First-principles data

Y2Si2O7 [P21/m] by r2SCAN+rVV10 => formation energy -3.55 eV/atom
TaSiAs [P4/nmm] by r²SCAN => mean surface energy of the equilibrium shape 1.44 J/m², share of the equilibrium shape on its main form of face 38 %, flatness of the equilibrium shape 1.77, elongation of the equilibrium shape 1, sphericity of the equilibrium shape 0.88, formation energy of a 5 nm particle -0.349 eV per atom
SrMg2N2 [P-3m1] by r²SCAN => density 3.81 g/cm³, energy above competing phases -30 meV/atom, cohesive energy 3.83 eV/atom
rocksalt SrO [Fm-3m], neutral Sr vacancy, under strontium-rich conditions by r²SCAN => formation energy 8.19 eV